Calculated properties

* trigonal CsGeSbBr6 [#149]: r²SCAN stiffness matrix element C33 12.56 GPa, stiffness matrix element C44 5.04 GPa, ν (Hill average) 0.362, isotropic aggregate VP 2.187 km/s, vt (polycrystal) 1.018 km/s, Debye temperature ΘD from the average sound velocity 98.66 K